Calculated properties

DFT-PBEsol predicts that a LaSnSe(100) slab (P4/nmm, #129) (film 8.4 angstroms in thickness) has a near-Fermi-level density of states (DOS, window half-width ≈ 0.2 eV) of 0.453 states/eV per atom. DFT (r2SCAN) gives the (100) surface of NpAsTe (P4/nmm) (4.1 Å film) a near-Fermi-level density of states (DOS, window half-width ≈ 0.2 eV) of 0.537 states/eV per atom, a spin polarization near E_F of 47.99 % and a maximum spin magnetic moment on a single atom of 3.699 μ_B. DFT (LDA) predicts that Pt5Ag (P4/mmm, #123) has a near-Fermi-level density of states (DOS, window half-width ≈ 0.2 eV) of 1.460 states/eV per atom. DFT-PBEsol gives CaZrP (P4/nmm, #129) a near-Fermi-level density of states (DOS, window half-width ≈ 0.2 eV) of 0.354 states/eV per atom. mTASK predicts that a MgIn6Sn2(11-20) slab (P-3m1, #164) (film 10.3 angstroms in thickness) (remark: doubtful) has a near-Fermi-level density of states (DOS, window half-width ≈ 0.2 eV) of 0.300 states/eV per atom. DFT-PBEsol gives a slab cut parallel to the (11-20) plane of NbInS2 (about 8 Å thick, with antimony in place of the outermost niobium) a near-Fermi-level density of states (DOS, window half-width ≈ 0.2 eV) of 0.128 states/eV per atom. LDA (VWN) predicts that Pd3AuCu (C2/c, #15) has a near-Fermi-level density of states (DOS, window half-width ≈ 0.2 eV) of 1.131 states/eV per atom. HISS predicts that Mo3Cr (P4/mmm, #123) (remark: doubtful) has a near-Fermi-level density of states (DOS, window half-width ≈ 0.2 eV) of 0.259 states/eV per atom. LDA+SOC predicts that IrZn2Ge (P63/mmc) has a near-Fermi-level density of states (DOS, window half-width ≈ 0.2 eV) of 0.205 states/eV per atom. DFT (r2SCAN) gives Ti3Ir2Ge3 (P-62m, #189) a near-Fermi-level density of states (DOS, window half-width ≈ 0.2 eV) of 0.690 states/eV per atom. DFT (r2SCAN) predicts that a Ta3B2(101) slab (P4/mbm, #127) (film 7.2 angstroms in thickness) has a near-Fermi-level density of states (DOS, window half-width ≈ 0.2 eV) of 0.433 states/eV per atom. hybrid DFT (HSE06) gives HfCoGe2 (P4/nmm, #129) a near-Fermi-level density of states (DOS, window half-width ≈ 0.2 eV) of 0.290 states/eV per atom. DFT (LDA) gives MgLaGa2Al (I-4m2, #119) a near-Fermi-level density of states (DOS, window half-width ≈ 0.2 eV) of 0.450 states/eV per atom. DFT (r2SCAN) gives a MnPd3Ga2(110) slab (P4/mmm, #123) (film 6.6 angstroms in thickness) (remark: doubtful) a near-Fermi-level density of states (DOS, window half-width ≈ 0.2 eV) of 0.398 states/eV per atom. mBEEF predicts that a slab cut parallel to the (110) plane of IrRh4 (~8 Å thick ({210} of the parent cubic lattice), outermost Rh replaced by Co) has a near-Fermi-level density of states (DOS, window half-width ≈ 0.2 eV) of 1.124 states/eV per atom, a spin polarization near E_F of -3.54 % and a maximum spin magnetic moment on a single atom of 2.077 μ_B. HSE06+D3(BJ) gives a two-dimensional crystal of TaNi2Te3 (P2_1/m, #11) (1 layer thick) a near-Fermi-level density of states (DOS, window half-width ≈ 0.2 eV) of 0.241 states/eV per atom. hybrid DFT (HSE06) predicts that a Hf4SiP(101) slab (P4/mcc, #124) (film 4.0 angstroms in thickness) has a near-Fermi-level density of states (DOS, window half-width ≈ 0.2 eV) of 0.445 states/eV per atom. DFT (r2SCAN) predicts that a ZrIr(001) slab (Cmcm, #63) (film 4.3 angstroms in thickness) has a near-Fermi-level density of states (DOS, window half-width ≈ 0.2 eV) of 0.624 states/eV per atom. OFR2 gives lanthanum titanium trioxide (LaTiO3) (C2/m, #12) a near-Fermi-level density of states (DOS, window half-width ≈ 0.2 eV) of 0.254 states/eV per atom. WC gives dichromium carbide (Cr2C) (R-3m, #166) a near-Fermi-level density of states (DOS, window half-width ≈ 0.2 eV) of 0.822 states/eV per atom and a mean Fermi speed of 3.248 10⁵ m/s. vdW-DF3-opt2 predicts that a two-dimensional crystal of Co2AsTe2 (P6_3/mmc, #194) (4 layers thick) has a near-Fermi-level density of states (DOS, window half-width ≈ 0.2 eV) of 0.538 states/eV per atom. r²SCAN-L predicts that the (110) surface of Mg3ZnAl (C2/m) (16.7 Å film) has a near-Fermi-level density of states (DOS, window half-width ≈ 0.2 eV) of 0.418 states/eV per atom. hybrid DFT (HSE06) gives a (110) film of Mg4AgIn5 (about 9 Å thick, with Ga for the outermost In) a near-Fermi-level density of states (DOS, window half-width ≈ 0.2 eV) of 0.467 states/eV per atom. DFT (LDA) predicts that Y3PdIn2Al3 (P-62m, #189) has a near-Fermi-level density of states (DOS, window half-width ≈ 0.2 eV) of 0.323 states/eV per atom.